Computed values

- IrMo3B3 [#63]: r2SCAN elastic modulus c11 507 GPa, elastic modulus c12 242 GPa, elastic modulus c13 238 GPa, elastic modulus c22 500 GPa, elastic modulus c23 219 GPa, elastic modulus c33 508 GPa
- BeSb2 [C2/c]: r2SCAN+rVV10 elastic modulus c44 45.9 GPa, elastic modulus c55 45.9 GPa, elastic modulus c66 45.7 GPa, elastic modulus c15 0.2 GPa, elastic modulus c25 -0.1 GPa, elastic modulus c35 0.2 GPa
- Pd13V2 [#2]: r2SCAN elastic modulus c45 7.4 GPa, elastic modulus c46 12.9 GPa, elastic modulus c56 -9.4 GPa
- Y7LaO12 [#15]: r2SCAN elastic modulus c44 73.6 GPa, elastic modulus c55 50.9 GPa, elastic modulus c66 69.0 GPa, elastic modulus c15 0.0 GPa, elastic modulus c25 -0.1 GPa, elastic modulus c35 0.4 GPa
- Ti5Ir [Cmmm]: r2SCAN elastic modulus c44 36.7 GPa, elastic modulus c55 43.6 GPa, elastic modulus c66 70.5 GPa
- T-phase Al18Mn2Mg3: r2SCAN elastic modulus c11 141 GPa, elastic modulus c12 52.4 GPa, elastic modulus c44 51.1 GPa
- IrCrYO6 [#163]: r2SCAN+U elastic modulus c11 276 GPa, elastic modulus c12 141 GPa, elastic modulus c13 121 GPa, elastic modulus c33 183 GPa, elastic modulus c44 80.3 GPa, elastic modulus c15 16.2 GPa
- CdInSbS [R3m]: r2SCAN+rVV10 elastic modulus c11 82.1 GPa, elastic modulus c12 35.9 GPa, elastic modulus c13 32.1 GPa, elastic modulus c33 86.6 GPa, elastic modulus c44 15.9 GPa, elastic modulus c14 -7.6 GPa
- C4H6CaN6O8P2 [#14]: r2SCAN+rVV10 elastic modulus c46 5.2 GPa
- MnAg3F7 [#8]: r2SCAN+U elastic modulus c46 4.3 GPa
- VPd11 [Cmmm]: r2SCAN elastic modulus c11 220 GPa, elastic modulus c12 162 GPa, elastic modulus c13 160 GPa, elastic modulus c22 226 GPa, elastic modulus c23 162 GPa, elastic modulus c33 228 GPa
- Bi6Sr5Ba5 [#38]: r2SCAN+rVV10 elastic modulus c44 23.6 GPa, elastic modulus c55 14.4 GPa, elastic modulus c66 16.2 GPa
- Ca4Sr4Ba [#139]: r2SCAN elastic modulus c11 26.4 GPa, elastic modulus c12 2.0 GPa, elastic modulus c13 11.5 GPa, elastic modulus c33 18.4 GPa, elastic modulus c44 12.4 GPa, elastic modulus c66 3.1 GPa
- NaMnVO4 [Pnma]: r2SCAN+U elastic modulus c44 20.3 GPa, elastic modulus c55 46.2 GPa, elastic modulus c66 34.6 GPa
- HfSrSiO5 [#15]: r2SCAN elastic modulus c46 24.4 GPa
- ZnBaSe2 [#84]: r2SCAN+rVV10 elastic modulus c16 -1.2 GPa